crystal; space group; case; method; calculated bandgap energy [eV]
triclinic Li7P3S11; P-1, No. 2; -; r²SCANh; 3.68
monoclinic Cs4WS5; P2_1/m, No. 11; start: HSE06; GW (G0W0 from HSE06); 2.44